With PBEsol, we obtain for TaRhAl2 intermetallic (P4/mmm, No. 123) a Debye characteristic temperature from elastic data of 386.1 K.